optB88-vdW//rev-vdW-DF2 run on Al(CH3) on IrAl(110) with mixed Al/Ir termination, supercell area of 1.02 nm² (remark: not checked against measurements; at best metastable in rev-vdW-DF2; a forced packing, past saturation) finished: mean formation energy per adsorbate (11.7 per nm², against Al(s), CH4(g) and H2(g)) = 0.15 eV
RPBE//rev-vdW-DF2 run on adlayer of Me-amd on Ni/Si-terminated NiSi(010) (axes b < a < c), 1.16 nm² cell, Me-amd: N,N'-dimethylacetamidinate (remark: not checked against measurements; at best metastable in rev-vdW-DF2; a forced packing, past saturation) finished: mean formation energy per adsorbate (4.3 per nm², against CH4(g), NH3(g) and H2(g)) = 6.35 eV
optB88-vdW//rev-vdW-DF2 run on adlayer of MoCp on Mo(321), supercell area of 1.67 nm² (remark: not checked against measurements; at best metastable in rev-vdW-DF2) finished: mean formation energy per adsorbate (3.0 per nm², against Mo(s), CH4(g) and H2(g)) = 3.87 eV
optB88-vdW//rev-vdW-DF2 run on an adlayer of atomic H on N-terminated ε-TaN(10-11), 1.12 nm² cell (remark: not checked against measurements; lies above a mixture of thinner and denser layers in rev-vdW-DF2) finished: mean formation energy per adsorbate (10.7 per nm², against H2(g)) = -0.66 eV
optB88-vdW//rev-vdW-DF2 run on OH adlayer on the Si-terminated ZrSi2(021) surface (c < a < b), supercell area of 0.92 nm² (remark: not checked against measurements) finished: mean formation energy per adsorbate (1.1 per nm², against H2O(g) and H2(g)) = -1.50 eV, mean formation energy per adsorbate (4.4 per nm², against H2O(g) and H2(g)) = -1.31 eV
RPBE//rev-vdW-DF2 run on adsorbed layer of fluorine atoms on the mixed Mo–N termination of beta-Mo2N(001), supercell area of 1.08 nm² (remark: not checked against measurements) finished: mean formation energy per adsorbate (0.9 per nm², against F2(g)) = -3.91 eV, mean formation energy per adsorbate (3.7 per nm², against F2(g)) = -3.87 eV, mean formation energy per adsorbate (5.6 per nm², against F2(g)) = -3.84 eV, mean formation energy per adsorbate (9.3 per nm², against F2(g)) = -3.60 eV, mean formation energy per adsorbate (11.1 per nm², against F2(g)) = -3.56 eV, mean formation energy per adsorbate (13.0 per nm², against F2(g)) = -3.30 eV
RPBE//rev-vdW-DF2 run on layer of atomic hydrogen adsorbed on the silicon-terminated (10-11) face of hexagonal MoSi2, supercell area of 1.07 nm² (remark: not checked against measurements; the surface itself rearranges) finished: mean formation energy per adsorbate (23.4 per nm², against H2(g)) = 0.07 eV
optB88-vdW//rev-vdW-DF2 run on atomic C adsorbed on Al-terminated γ-TiAl(110), supercell area of 1.37 nm² (remark: not checked against measurements; the surface itself rearranges; at best metastable in rev-vdW-DF2; lies above a mixture of thinner and denser layers in rev-vdW-DF2) finished: mean formation energy per adsorbate (8.8 per nm², against CH4(g) and H2(g)) = 1.25 eV
optB88-vdW//rev-vdW-DF2 run on atomic Br adlayer on Si-terminated TaSi2(10-12), supercell area of 1.53 nm² (remark: not checked against measurements; the surface itself rearranges; at best metastable in rev-vdW-DF2; may be far too high, as forms that rebuild the surface were set aside) finished: mean formation energy per adsorbate (11.8 per nm², against Br2(g)) = -1.07 eV
r2SCAN+rVV10//rev-vdW-DF2 run on Me-amd overlayer on the Co(0001) surface, 1.33 nm² cell, Me-amd: N,N'-dimethylacetamidinate (remark: not checked against measurements) finished: mean formation energy per adsorbate (0.8 per nm², against CH4(g), NH3(g) and H2(g)) = 3.46 eV, mean formation energy per adsorbate (1.5 per nm², against CH4(g), NH3(g) and H2(g)) = 3.55 eV
rev-vdW-DF2 run on adlayer of CN on the Si termination of CoSi2(111), supercell area of 1.12 nm² (remark: not checked against measurements; the surface itself rearranges; at best metastable in rev-vdW-DF2) finished: mean formation energy per adsorbate (11.7 per nm², against CH4(g), NH3(g) and H2(g)) = 2.96 eV, mean formation energy per adsorbate (13.5 per nm², against CH4(g), NH3(g) and H2(g)) = 3.29 eV
optB88-vdW//rev-vdW-DF2 run on CH3C on CoAl(110) with mixed Al/Co termination, supercell area of 0.91 nm² (remark: not checked against measurements; the program warned about an electronic state) finished: mean formation energy per adsorbate (5.5 per nm², against CH4(g) and H2(g)) = 1.37 eV, mean formation energy per adsorbate (6.6 per nm², against CH4(g) and H2(g)) = 1.46 eV, mean formation energy per adsorbate (7.7 per nm², against CH4(g) and H2(g)) = 1.63 eV, mean formation energy per adsorbate (8.8 per nm², against CH4(g) and H2(g)) = 1.77 eV
optB88-vdW//rev-vdW-DF2 run on an adlayer of Cp on Si-terminated NiSi2(111), 1.54 nm² cell (remark: not checked against measurements; lies above a mixture of thinner and denser layers in rev-vdW-DF2) finished: mean formation energy per adsorbate (3.3 per nm², against CH4(g) and H2(g)) = 5.39 eV, mean formation energy per adsorbate (4.6 per nm², against CH4(g) and H2(g)) = 5.67 eV
RPBE//rev-vdW-DF2 run on atomic phosphorus adsorbed as a layer on Al/Rh-terminated RhAl(110), supercell area of 1.01 nm² (remark: not checked against measurements) finished: mean formation energy per adsorbate (13.8 per nm², against PH3(g) and H2(g)) = -0.24 eV, mean formation energy per adsorbate (14.8 per nm², against PH3(g) and H2(g)) = -0.17 eV, mean formation energy per adsorbate (15.8 per nm², against PH3(g) and H2(g)) = -0.10 eV
rev-vdW-DF2 run on adlayer of RhCp on Rh(211), supercell area of 1.78 nm² (remark: not checked against measurements; a forced packing, past saturation) finished: mean formation energy per adsorbate (5.1 per nm², against Rh(s), CH4(g) and H2(g)) = 5.35 eV
RPBE//rev-vdW-DF2 run on OH adlayer on the Si-terminated C54 TiSi2(111) surface, supercell area of 1.36 nm² (remark: not checked against measurements) finished: mean formation energy per adsorbate (0.7 per nm², against H2O(g) and H2(g)) = -0.44 eV
r2SCAN+rVV10//rev-vdW-DF2 run on adlayer of CH3C on the Al termination of Al3Ta(110), supercell area of 1.4 nm² (remark: not checked against measurements; the surface itself rearranges; at best metastable in rev-vdW-DF2; may be too high, as it was run without spin) finished: mean formation energy per adsorbate (10.0 per nm², against CH4(g) and H2(g)) = 2.93 eV
r2SCAN+rVV10//rev-vdW-DF2 run on adlayer of SiH3 on the Si termination of Mo3Si(110), supercell area of 1.35 nm² (remark: not checked against measurements) finished: mean formation energy per adsorbate (0.7 per nm², against SiH4(g) and H2(g)) = -1.31 eV, mean formation energy per adsorbate (3.0 per nm², against SiH4(g) and H2(g)) = -1.29 eV, mean formation energy per adsorbate (3.7 per nm², against SiH4(g) and H2(g)) = -1.11 eV, mean formation energy per adsorbate (4.4 per nm², against SiH4(g) and H2(g)) = -0.98 eV, mean formation energy per adsorbate (5.9 per nm², against SiH4(g) and H2(g)) = -0.83 eV
optB88-vdW//rev-vdW-DF2 run on adlayer of CH3C on the Si termination of Mo5Si3(110), supercell area of 1.01 nm² (remark: not checked against measurements; at best metastable in rev-vdW-DF2) finished: mean formation energy per adsorbate (9.0 per nm², against CH4(g) and H2(g)) = 1.87 eV
RPBE//rev-vdW-DF2 run on SiF adlayer on the W(110) surface, supercell area of 1.14 nm² (remark: a forced packing, past saturation) finished: mean formation energy per adsorbate (14.1 per nm², against HF(g), SiH4(g) and H2(g)) = -1.35 eV
rev-vdW-DF2 run on NH2 adlayer on the Ru(10-15) surface, supercell area of 1.35 nm² (remark: a forced packing, past saturation) finished: mean formation energy per adsorbate (16.2 per nm², against NH3(g) and H2(g)) = 0.09 eV
RPBE//rev-vdW-DF2 run on an adlayer of MeCp on Hf/N-terminated HfN(100), 1.03 nm² cell (remark: not checked against measurements; a forced packing, past saturation; the program warned about an electronic state) finished: mean formation energy per adsorbate (4.9 per nm², against CH4(g) and H2(g)) = 7.90 eV
optB88-vdW//rev-vdW-DF2 run on atomic N overlayer on Si-terminated PtSi(011), with axes b < a < c, supercell area of 1.58 nm² (remark: not checked against measurements; the surface itself rearranges; at best metastable in rev-vdW-DF2; may be far too high, as forms that rebuild the surface were set aside) finished: mean formation energy per adsorbate (5.7 per nm², against N2(g)) = 0.34 eV, mean formation energy per adsorbate (8.2 per nm², against N2(g)) = 0.33 eV
rev-vdW-DF2 run on TiSi(210) slab (bulk axes b < c < a) with a layer of Cl adatoms on its Si-terminated surface, supercell area of 0.97 nm² (remark: not checked against measurements) finished: mean formation energy per adsorbate (1.0 per nm², against Cl2(g)) = -2.32 eV, mean formation energy per adsorbate (2.1 per nm², against Cl2(g)) = -2.32 eV, mean formation energy per adsorbate (3.1 per nm², against Cl2(g)) = -2.28 eV, mean formation energy per adsorbate (4.1 per nm², against Cl2(g)) = -2.26 eV, mean formation energy per adsorbate (6.2 per nm², against Cl2(g)) = -2.15 eV, mean formation energy per adsorbate (7.2 per nm², against Cl2(g)) = -2.09 eV
r2SCAN+rVV10//rev-vdW-DF2 run on OH* adlayer on Sc–Si-terminated ScSi(010) (axis lengths c < a < b), supercell area of 1.16 nm² (remark: not checked against measurements; the surface itself rearranges) finished: mean formation energy per adsorbate (6.9 per nm², against H2O(g) and H2(g)) = -1.72 eV, mean formation energy per adsorbate (8.6 per nm², against H2O(g) and H2(g)) = -1.71 eV, mean formation energy per adsorbate (10.3 per nm², against H2O(g) and H2(g)) = -1.68 eV, mean formation energy per adsorbate (12.0 per nm², against H2O(g) and H2(g)) = -1.62 eV, mean formation energy per adsorbate (13.8 per nm², against H2O(g) and H2(g)) = -1.56 eV
optB88-vdW//rev-vdW-DF2 run on an adlayer of atomic H on Ni(111), 0.85 nm² cell (remark: not checked against measurements) finished: mean formation energy per adsorbate (16.5 per nm², against H2(g)) = -0.48 eV, mean formation energy per adsorbate (18.9 per nm², against H2(g)) = -0.48 eV, mean formation energy per adsorbate (23.6 per nm², against H2(g)) = -0.34 eV
rev-vdW-DF2 run on an adlayer of atomic Br on Si-terminated NbSi2(10-12), 1.53 nm² cell (remark: not checked against measurements; the surface itself rearranges; may be far too high, as forms that rebuild the surface were set aside) finished: mean formation energy per adsorbate (10.4 per nm², against Br2(g)) = -1.36 eV
rev-vdW-DF2 run on Ir(111) with an adlayer of Cl atoms, supercell area of 1.03 nm² finished: mean formation energy per adsorbate (1.0 per nm², against Cl2(g)) = -1.80 eV, mean formation energy per adsorbate (1.9 per nm², against Cl2(g)) = -1.78 eV, mean formation energy per adsorbate (3.9 per nm², against Cl2(g)) = -1.72 eV, mean formation energy per adsorbate (4.8 per nm², against Cl2(g)) = -1.71 eV, mean formation energy per adsorbate (6.8 per nm², against Cl2(g)) = -1.68 eV, mean formation energy per adsorbate (7.8 per nm², against Cl2(g)) = -1.66 eV
rev-vdW-DF2 run on P-adsorbed RuSi(110) (CsCl-type, mixed Ru/Si termination), supercell area of 0.97 nm² (remark: not checked against measurements; lies above a mixture of thinner and denser layers in rev-vdW-DF2) finished: mean formation energy per adsorbate (12.3 per nm², against PH3(g) and H2(g)) = -0.59 eV
optB88-vdW//rev-vdW-DF2 run on an adlayer of atomic F on Al-terminated Al3Ti(110), 1.4 nm² cell (remark: not checked against measurements; the surface itself rearranges; lies above a mixture of thinner and denser layers in rev-vdW-DF2) finished: mean formation energy per adsorbate (6.4 per nm², against F2(g)) = -4.44 eV, mean formation energy per adsorbate (8.6 per nm², against F2(g)) = -4.46 eV, mean formation energy per adsorbate (10.7 per nm², against F2(g)) = -4.50 eV
RPBE//rev-vdW-DF2 run on an adlayer of CH3CH(CH2)CH3 on Al-terminated θ-CuAl2(001), 1.46 nm² cell (remark: not checked against measurements) finished: mean formation energy per adsorbate (0.7 per nm², against CH4(g) and H2(g)) = 3.00 eV, mean formation energy per adsorbate (1.4 per nm², against CH4(g) and H2(g)) = 3.02 eV, mean formation energy per adsorbate (2.7 per nm², against CH4(g) and H2(g)) = 3.04 eV
RPBE//rev-vdW-DF2 run on an adlayer of atomic Ni on Ni-terminated δ-Ni2Si(100) (axes b < a < c), 1.05 nm² cell (remark: not checked against measurements; the surface itself rearranges; lies above a mixture of thinner and denser layers in rev-vdW-DF2) finished: mean formation energy per adsorbate (19.1 per nm², against Ni(s)) = 0.17 eV